Q: What does ωB97X-D3(BJ) give for gaseous BClBr2⁺ (doublet, cation of: dibromochloroborane)?
A: The vibrational zero-point energy is 0.175 eV.

Task: estimate the PBEsol on r2SCAN geometries result for Ag on Ti's site in TiN (space group Fm-3m) (rich limits set by the pure elements or spontaneous vacancies, ignoring other compounds) (remark: not checked against measurements).
Answer: defect formation energy of dissolved Ag, Ti-rich chemical potentials, bulk Ag reference 5.84 eV and defect formation energy of dissolved Ag, N-rich chemical potentials, bulk Ag reference 3.30 eV

Task: estimate the r2SCAN result for an In atom (with a share of the trapped electrons; neighbours O at 2.09, 2.17, 2.25 and 2.40 Å; nearest metal Zn at 2.67 Å; 3.27 Å from the defect) at interstitial H (charge -1; as a hydroxyl; nearest metals Ga at 2.4 Å, Zn at 2.6 Å, In at 2.9 Å, Zn at 3.0 Å and Zn at 3.0 Å) in amorphous mixed oxide of indium, gallium and zinc in the atomic proportions 1:3:2 (remark: such values missed their lab check, which had only other elements; a learned potential made the glass; metals trap two of the electrons, and in HSE06 such forms are almost never as stable as charge +1; includes a lasting rearrangement of the glass; the sign means little, as η is near 1).
Answer: ¹¹⁵In quadrupolar coupling constant C_Q -186 MHz and quadrupole asymmetry parameter η 0.98

Q: What does r2SCAN+rVV10 give for a lone Ru atom on a free-standing graphene membrane with a 21.8° tilt grain boundary consisting of pentagons and heptagons (remark: this method missed its lab check)?
A: The Eb at the lowest-energy site, relative to the free atom (positive = bound) is 1.72 eV, the energy at the top of the pass-through barrier, relative to the atom far from the sheet is 3.09 eV, the energy at the most stable site relative to bulk Ru is 4.95 eV, the energy relative to bulk Ru at the transition state for passing through is 9.76 eV, the energy at the most stable site relative to an adatom on the pristine sheet is -0.28 eV and the energy relative to an adatom on the pristine sheet at the transition state for passing through is 4.52 eV.

Task: estimate the PBE0-D3(BJ) result for the gas-phase reaction BiH2(OiPr) → BiH3 + Me2CO (remark: not checked against measurements).
Answer: ΔH‡ (298 K), one step 183.6 kJ mol⁻¹ and one-step entropy change on activation at 298 K and 1 bar -6 J/(mol K)

Q: What does B2GP-PLYP-D3(BJ)//ωB97X-D3(BJ) give for gaseous SbH2Et (name: ethyldihydridoantimony) (remark: not checked against measurements; the ion is at best metastable)?
A: The adiabatic electron affinity Eea is -0.76 eV and the E(neutral) − E(anion) at the anion's equilibrium geometry is 0.25 eV.

Task: estimate the PBEsol ΔSCF on r2SCAN geometries result for an Ag dopant on a Hf site in baddeleyite-type hafnium dioxide (charge -1, atom: O with 3 Hf at 2.04 to 2.16 Å, 3.0 Å from the defect) (remark: such values missed their lab check).
Answer: O 1s core-level shift relative to the same site in the perfect crystal -0.98 eV and O 1s binding energy minus its site-averaged value in the defect-free lattice -0.74 eV

Q: What does DD-r2SCAN + one-dimensional multiphonon theory with HSE06 coupling give for interstitial Au in 4H-SiC (space group P63mc) (net spin 1 μB at charge +2 and 0 μB at charge +1, in a metastable form at charge +1) (remark: from an extrapolated curve; depends on where the coupling is taken; such values missed their lab check badly, and real capture can be far faster)?
A: The hole capture cross section by direct multiphonon emission at 300 K for the defect in charge state +1 is 4.4e-18 cm².

Q: What does rev-vdW-DF2 give for CNC(CH3)NC adsorbed on Co(0001)?
A: The net Bader charge of the adsorbate is -0.90 e, the change in work function due to adsorption of one adsorbate per 0.85 nm² is -0.48 eV and the highest adsorbate normal-mode frequency (harmonic approximation) is 3065 1/cm.

Q: What does HSE06 ΔSCF on r2SCAN+rVV10 geometries give for a C atom (bonded to 3 H and N) of intact adsorbed MeNH2 on unpassivated silicon (100) in the p(2×2) tilted-dimer structure (θ = 0.85 nm⁻²) (remark: not checked against measurements)?
A: The core-level C 1s binding-energy shift (relative to C bonded to 3 H and N in gaseous MeNH2) is 0.11 eV.

Q: What does vdW-DF2 give for H adatom on clean Rh(111) (θ = 1.01 nm⁻²)?
A: The shortest adsorbate–surface H–Rh distance is 1.86 Å.

Task: estimate the PBEsol result for MgO (rock salt) (epitaxial (001) film at -1% misfit strain, I4/mmm symmetry, apc ≤ bpc, single-domain state at 0 K, strain held fixed) (remark: not checked against measurements; r2SCAN+rVV10 misses the rise in permittivity seen in real (Be,Mg)O films).
Answer: out-of-plane εr between E = −1 and +1 MV/cm 11.2, out-of-plane induced polarization at 1 MV/cm 0.91 μC/cm² and stored energy density at an out-of-plane field of 1 MV/cm 0.45 J/cm³

Q: What does r2SCAN-D4//ωB97X-D3(BJ) give for the gas-phase dissociative ionization e⁻ + MoCp2(OH) → MoCp(OH) + Cp⁺ + 2 e⁻ (remark: not checked against measurements)?
A: The thermodynamic threshold (T = 0 K) is 11.29 eV.

Q: What does r2SCAN give for interstitial H in amorphous In-Ga-Zn oxide (In:Ga:Zn = 2:2:1) (charge +1, as a hydroxyl whose O is bonded to Zn at 2.08 Å, Zn at 2.08 Å, In at 2.18 Å, with the next O 1.8 Å from H) (remark: a learned potential made the glass; this method's wavenumbers just missed their lab check)?
A: The O-H stretching mode frequency (harmonic) is 3274 1/cm, the O-H bond length is 0.988 Å and the Bader charge of H is 0.61 e.

Q: What does HSE06 give for interstitial Ta in tetragonal PbTiO3 (space group P4mm) (remark: this charge state isn't settled)?
A: The d_min(Ta–O), q = -1 is 1.97 Å.

Task: estimate the r2SCAN+rVV10 result for a capacitor stack at 0 V (film: wurtzite AlN (0001), both electrodes: B-terminated ZrB2 (0001)) (t = 8 cation planes, ZrB2 (AlB2 type) strained to film, abrupt, single-domain, planes numbered along +P) (remark: not checked against measurements).
Answer: mean Bader charge per cation in cation plane 1 2.40 e, mean Bader charge per cation in cation plane 2 2.40 e, mean Bader charge per cation in cation plane 3 2.40 e, mean Bader charge per cation in cation plane 4 2.40 e, mean Bader charge per cation in cation plane 5 2.40 e and mean Bader charge per cation in cation plane 6 2.40 e

Q: What does HSE06+rVV10 on r2SCAN+rVV10 geometries give for one Ti adatom on free-standing graphene with a V2(H)4 divacancy, i.e. one H bonded to each of the 4 rim atoms (remark: not checked against measurements; leaving the opening costs more)?
A: The cross-layer diffusion barrier starting at the landing site is 0.44 eV.

Q: What does HSE06 + transition-state theory with r2SCAN prefactors give for H_i in a-InGaZnO4 (quench rate 270 K/ps) (structure 8, 168 atoms per cell) (remark: a learned potential made the glass; the activation energy is too high, to judge by measurements)?
A: The defect diffusivity at 100 °C in charge state +1, as log10(D in cm²/s) is -16.3, the defect diffusivity at 200 °C in charge state +1, as log10(D in cm²/s) is -13.2, the defect diffusivity at 300 °C in charge state +1, as log10(D in cm²/s) is -11.2 and the defect diffusivity at 400 °C in charge state +1, as log10(D in cm²/s) is -9.8.

Task: estimate the ωB97X-D3(BJ) result for the transition state of the gas-phase ligand exchange Ni(CH2CHCH2)Cp + Al(CH3)3 → Ni(CH2CHCH2)(CH3) + Al(CH3)2Cp (elementary reaction 1 of 2 in the spin-singlet route).
Answer: Ni–C distance (bond broken in the reaction) 2.09 Å, bond order (Mayer) of the Ni–C bond broken on going from reactants to products 1.22, Al–C distance (bond broken in the reaction) 2.00 Å, bond order (Mayer) of the Al–C bond broken on going from reactants to products 0.93, Ni–C distance (bond formed in the reaction) 2.58 Å and Ni-C MBO (bond formed on reaction) 0.16

Task: estimate the HSE06 (relaxed in HSE06) result for O-site Cl in amorphous In-Ga mixed oxide ([In]:[Ga] = 1:2) (threefold O site in the pristine host, with Ga at 1.83 Å and In at 2.06 and 2.15 Å) (remark: a learned potential made the glass; not checked against measurements; one site in one model).
Answer: (1+/1-) CTL below the CBM -0.31 eV

Q: What does PBEsol + Boltzmann transport with a constant mean free path give for Ba3Cd2Sb4 (space group C2/m) (structure optimized with r2SCAN, axes chosen so that a > c > b) (remark: the same calculation in r2SCAN missed its lab check; without dispersion, so weakly bound layers or chains may lie too far apart; so anisotropic that a polycrystal's value can lie far from the mean)?
A: The ordinary Hall coefficient R0 in the weak-field limit at 295 K, averaged over directions (negative for electron-like carriers) is 63.9 ×10⁻¹⁰ m³/C.

Q: What does r2SCAN give for the coincidence interface of Ru(0001) with Ti(0001) (surface cell ratio 16:13, misorientation 13.9°, Ti strain ε1 = 2.2%, ε2 = 2.2%) (remark: an idealized interface)?
A: The minimum Ru-Ti separation across the interface is 2.32 Å.

Q: What does ωB97X-D3(BJ) give for gaseous ZrF4(OMe2)⁺ (doublet, in loosely held pieces, cation of: (dimethyl ether)tetrafluorozirconium)?
A: The q_Hirshfeld(Zr) is 1.10 e, the lowest F Hirshfeld atomic charge is -0.26 e, the most positive fluorine Hirshfeld atomic charge is -0.24 e, the Hirshfeld spin population on the Zr atom is 0.00 and the Hirshfeld spin population per F atom is 0.00.

Q: What does LDA give for GaN:Y (8.33 cat%), layered hexagonal structure with the layers fixed flat (epitaxially strained to the (0001) plane of the wurtzite phase at +1% biaxial strain, single Ga44Y4N48 SQS) (remark: not checked against measurements)?
A: The total energy difference with respect to the wurtzite-phase film is 457.3 meV per formula unit.

Q: What does harmonic transition-state theory on rev-vdW-DF2 give for the reaction Ni(dmap)* → Ni(CH3N(CH3)CHCH(CH3)O)* + H* on Ni/Si-terminated NiSi(111) (dmap: 1-dimethylamino-2-propoxide) (remark: this method missed its lab check on barriers)?
A: The 200 °C forward rate constant, log10(k/s⁻¹) is -2.1, the 300 °C forward rate constant, log10(k/s⁻¹) is 0.5, the 400 °C forward rate constant, log10(k/s⁻¹) is 2.4 and the log10 of the reverse rate constant in s⁻¹ at 300 °C, per site at unit coverages is 1.2.

Task: estimate the RPBE result for the Σ17 (410)[001] symmetric tilt grain boundary in fluorite CoSi2 (remark: not checked against measurements; may include another fault beside the boundary; a lower structure may exist).
Answer: work of separation per unit area 2.68 J m⁻²

Q: What does rev-vdW-DF2 give for the reaction Ir(cod)(Cp)* + H* → Ir(cod)* + CpH* on Ir(111) (cod: 1,5-cyclooctadiene) (remark: this method missed its lab check; the path may rise further; only an estimate, as no saddle converged)?
A: The E_act vs. separately adsorbed reactants is 1.19 eV.

Q: What does B3LYP-D4/C-PCM with no outer waters give for [Ru(OH)5(H2O)]⁻(aq) (octahedral, spin multiplicity 3)?
A: The d_min(Ru–OH) is 1.947 Å, the longest Ru–OH bond length is 1.995 Å and the r(Ru–O_water) is 2.201 Å.

Task: estimate the PBEsol result for B3-type GaN with cation-site occupancies of 16.7% Ca and 16.7% Si (zero stress, one Ga32Ca8Si8N48 special quasirandom structure (SQS)) (remark: not checked against measurements).
Answer: energy above the wurtzite phase 29.1 meV per formula unit

Q: What does PBEsol (partly with r2SCAN force constants) + T-matrix and Boltzmann transport give for Ge on Ga's site in wurtzite GaN (space group P63mc) (charge +1, no free-carrier scattering, averaged over directions) (remark: the same calculation in r2SCAN missed its lab check on dopants that give free carriers; the defect's scattering is probably a little low)?
A: The lattice thermal conductivity (LTC) with 1 × 10^17 defects/cm^3 at T = 300 K is 224 W/mK, the lattice thermal conductivity at 300 K for a defect concentration of 1 × 10¹⁸ cm⁻³ is 224 W/mK, the lattice thermal conductivity κl (300 K, 1e19 defects/cm³) is 221 W/mK, the 300 K lattice thermal conductivity at a defect density of 1E20 cm-3 is 201 W/mK and the κph (T = 300 K, n_def = 1 × 10²¹ cm⁻³) is 138 W/mK.

Task: estimate the rev-vdW-DF2 result for an extra Sn atom on the surface of free-standing puckered monolayer SnSe (remark: not checked against measurements).
Answer: formation enthalpy of the neutral defect relative to α-Sn 1.54 eV, neutral defect formation energy (Sn-rich) 1.54 eV and neutral defect formation energy (Se-rich) 2.23 eV

Task: estimate the scalar-relativistic r2SCAN result for an isolated neutral Co–In atom pair (lowest-energy electronic solution found, classical scattering integral over the repulsive part of the pair potential, In impact on Co at rest, energy as E_lab) (remark: not checked against measurements).
Answer: nuclear stopping cross-section εn at an incident energy of 295 eV 574 eV Å², nuclear stopping cross-section εn at an incident energy of 884 eV 1070 eV Å², nuclear stopping cross-section εn at an incident energy of 2948 eV 1920 eV Å² and nuclear stopping cross-section εn at an incident energy of 8845 eV 3100 eV Å²